First-principles data

the reaction Ni(PF3)3* → Ni(PF3)2* + PF3* on Al-terminated NiAl(100) / optB88-vdW//rev-vdW-DF2 (remark: the same calculation in rev-vdW-DF2 missed its lab check; only an estimate, as no saddle converged) / activation energy from the adsorbed reactant 0.64 eV
the reaction SiH2I2* → SiH2I* + I* on Si-terminated Mo3Si(110) precovered with 3.0 CO per nm², 1.35 nm² cell / RPBE//rev-vdW-DF2 (remark: it may split as it lands) / activation energy from the adsorbed reactant 0.20 eV
the reaction MoO2(acac)2* → MoO(acac)2* + O* on Mo(110) precovered with 4.6 O per nm², 1.75 nm² cell, acac: acetylacetonate / rev-vdW-DF2 (remark: this method missed its lab check on clean surfaces' barriers; the barrier may be too high, as the path starts above the reactants' lowest state; the saddle has no imaginary mode on a rigid slab) / activation energy from the adsorbed reactant 0.57 eV / apparent activation barrier, referenced to the gas-phase reactant -4.94 eV
reaction Zn(C2H5)2* → Zn(C2H5)* + C2H5* on Ru(0001) precovered with 3.1 Me-amd per nm², 1.59 nm² cell, Me-amd: N,N'-dimethylacetamidinate / rev-vdW-DF2 (remark: this method missed its lab check on clean surfaces' barriers) / activation energy from the adsorbed reactant 0.07 eV
RuCl2(CO)3* → RuCl(CO)3* + Cl* on the Al-terminated RuAl(100) surface with 3.7 C2H5/nm² preadsorbed, lateral cell area: 1.07 nm² / optB88-vdW//rev-vdW-DF2 (remark: the same calculation in rev-vdW-DF2 missed its lab check on clean surfaces' barriers; the layer rearranges into a higher form than its reference, and a lower one may exist) / activation energy from the adsorbed reactant 0.60 eV / apparent activation barrier, referenced to the gas-phase reactant -3.13 eV
H-transfer step from adsorbed BHCl to the Rh(100) surface, BHCl* → BCl* + H* / RPBE//rev-vdW-DF2 (remark: the saddle is mainly another motion than the bond's breaking) / activation energy from the adsorbed reactant 0.15 eV
*CH3C(CH)O → *CH3CCH + *O on the Co/Si-terminated CoSi2(110) facet / RPBE//rev-vdW-DF2 / activation energy from the adsorbed reactant 0.59 eV
HCOOH* → COOH* + H* on Ir(111) already carrying 2.9 × 10¹⁴ PF3/cm², lateral cell area: 1.03 nm² / r²SCAN+rVV10//rev-vdW-DF2 (remark: the same calculation in rev-vdW-DF2 missed its lab check on clean surfaces' barriers) / activation energy from the adsorbed reactant 0.60 eV / reverse reaction barrier with respect to separately adsorbed products 1.46 eV / transition-state energy relative to that on the clean surface, both referenced to the gas phase -0.05 eV
reaction SiIN(C(CH3)(NCH3))(CH3)* → Me-amd* + SiI* on Sc/Si-terminated ScSi(010) (axes c < a < b), Me-amd: N,N'-dimethylacetamidinate / r²SCAN+rVV10//rev-vdW-DF2 (remark: the same calculation in rev-vdW-DF2 missed its lab check; the path may rise further; the barrier may be far too high, as the path may not begin at the reactant's lowest pose; only an estimate, as no saddle converged; further bonds break past the saddle) / activation energy from the adsorbed reactant 1.32 eV
reaction HfHCpCl2* → HfHCpCl* + Cl* on Hf/N-terminated HfN(100) / RPBE//rev-vdW-DF2 / activation energy from the adsorbed reactant 0.37 eV
hydrogen transfer from cyclo[CH2CH2CH2CH2CH2]* to the Al-terminated D0_23-ZrAl3(110) surface, giving cyclo[CH2CH2CH2CH2CH]* + H* / RPBE//rev-vdW-DF2 (remark: the reactant is unbound in this method, so this means little) / activation energy from the adsorbed reactant 1.43 eV
reaction Al(N(CH3)2)3Cl* → Al(N(CH3)2)2Cl* + N(CH3)2* on Al/Cu-terminated θ-CuAl2(101) / r²SCAN+rVV10//rev-vdW-DF2 (remark: the same calculation in rev-vdW-DF2 missed its lab check; the surface itself rearranges; the barrier may be too low, as DFT didn't follow the whole path) / activation energy from the adsorbed reactant 0.15 eV